Computed values

crystal; space group; case; theory; remark; result
Sc3Rh2Al; P4/mmm; (110) surface, 9.1 Å film; HISS+SOC; -; E_vac − E_F 3.99 eV
D022 NbPd3; -; Li replacing Pd (site 2 of 2), site fraction 1/27; HSE; -; density of electronic states g(E) within roughly 0.4 eV on either side of the Fermi level 0.373 states/eV per atom
antiperovskite Ca3TlN; -; neutral Ca vacancy, 40 atoms per supercell; HSE03; -; density of electronic states g(E) within roughly 0.4 eV on either side of the Fermi level 0.561 states/eV per atom
cubic Cs2AgGaCl6 (110) surface; Fm-3m, #225; 7.2 Å thin film; LDA; -; electron affinity χ 4.74 eV
rhombohedral In3Ga2PSb4 (11-20) surface; R3m, #160; 6.6 Å thin film; HSE; -; calculated direct band gap 0.983 eV
monoclinic K2HOCl; P2_1/m, #11; -; PBEsol+D3(BJ); -; calculated VBM–CBM gap 3.72 eV
orthorhombic CoPt2Cu4 (010) surface; Immm, #71; 9.0 Å thin film; GGA-PBEsol; -; calculated VBM–CBM gap 0.00 eV
Cs2CaCdI6; -; slab model of the (10-10) surface, ≈7-Å-thick layer; WC; -; ionization energy 5.44 eV
rhombohedral La2RuSi; R3m, #160; neutral native Ru interstitial, 28-atom cell, μ_i = μ_i(pure element); r²SCAN; -; E_form -0.11 eV
orthorhombic InGa5P2As4; Pmm2, #25; neutral As vacancy (site 4 of 4), 24 atoms per supercell; HSE; -; "calculated largest gap near E_F 0.217 eV; calculated ε(lowest unoccupied) − ε(highest occupied) 0.000 eV"
AlSCl; -; neutral Cl-on-S antisite defect in a sheet, 36 atoms per supercell; mBEEF; doubtful; E_vac − E_F 4.16 eV
Ti5Si; R32; (10-10) surface, 8.6 Å film; LDA; -; E_vac − E_F 3.38 eV
trigonal PtSeTe; P-3m1, #164; neutral Se-on-Pt antisite defect (next to 3 Se and 3 Te), 36-atom cell, μ_i = μ_i(pure element); r2SCAN+SOC; doubtful: it includes the strain energy of another functional's geometry; E_form 1.92 eV
SrAgCrSe3; P21/m; -; GGA-PBEsol; -; maximum spin magnetic moment on a single atom 2.910 μ_B
tetradymite-type Bi2Te2Se; R-3m, #166; Hf replacing Bi, site fraction 1/14; r2SCAN+rVV10; doubtful: it includes the strain energy of another functional's geometry; substitution energy E_sub -1.69 eV
tetragonal La14InAl; P4/mmm, #123; neutral In-on-La antisite defect (site 3 of 5), 32-atom cell, μ_i = μ_i(pure element); HSE; doubtful: it includes the strain energy of another functional's geometry; E_form -0.61 eV